r2SCAN meta-GGA gives Al3C5Hf3 in P63/mmc a magnetic moment of 0.00 μB/atom.

r2SCAN+U gives O8SnTi3 in P-4m2 a magnetic moment of 0.00 μB/atom.

DFT (PBEsol) gives AsSc2Te in P63/mmc a magnetic moment of 0.00 μB/atom.

HSE06 hybrid DFT predicts that Au3Bi2Ni2Sc5Sn3 in Imm2 has a magnetic moment of 0.00 μB/atom.

r2SCAN meta-GGA gives Hf3N3O in P4/mmm a magnetic moment of 0.00 μB/atom.

r2SCAN meta-GGA predicts that Cd4HgO5 in I4/m has a magnetic moment of 0.00 μB/atom.

r2SCAN+rVV10 predicts that RuN3F2 in P-1 has a magnetic moment of 0.00 μB/atom.

DFT (PBEsol) predicts that Re2OsC in P63/mmc has a magnetic moment of 0.00 μB/atom.

r2SCAN+U gives Ge3Mn2O8 in C2/m a magnetic moment of 0.00 μB/atom.

r2SCAN meta-GGA predicts that Ta3W2B5 in C2/c has a magnetic moment of 0.00 μB/atom.

r2SCAN meta-GGA predicts that Sn3Si2O(PO4)6 in R-3 has a magnetic moment of 0.00 μB/atom.

r2SCAN meta-GGA gives copper(I) borate in R-3c a magnetic moment of 0.00 μB/atom.

r2SCAN meta-GGA gives Na2Sn5Zn in I-42d a magnetic moment of 0.00 μB/atom.

r2SCAN+rVV10 gives Al2Ca3Ge2O12Sr in R3m a magnetic moment of 0.03 μB/atom.

r2SCAN+rVV10 gives CuIn5Te8 in I-4m2 a magnetic moment of 0.00 μB/atom.

r2SCAN meta-GGA predicts that In5Nb2S4 in P-3m1 has a magnetic moment of 0.00 μB/atom.

HSEsol gives AlAs5Cd2SeSi2Zn in P1 a magnetic moment of 0.00 μB/atom.

r2SCAN meta-GGA gives alpha-magnesium hydride in P42/mnm a magnetic moment of 0.00 μB/atom.

r2SCAN meta-GGA gives As4Ca4InLi in P21 a magnetic moment of 0.00 μB/atom.

r2SCAN+U gives BiCoMnO5 in Pbam a magnetic moment of 0.00 μB/atom.

r2SCAN meta-GGA gives zirconia in P42/nmc a magnetic moment of 0.00 μB/atom.

r2SCAN meta-GGA predicts that magnesium thioaluminate in I-43d has a magnetic moment of 0.00 μB/atom.

r2SCAN meta-GGA gives SrB2O4 in P21/c a magnetic moment of 0.00 μB/atom.

r2SCANh predicts that Ge3Hf3O16Rb3Ta in R3m has a magnetic moment of 0.00 μB/atom.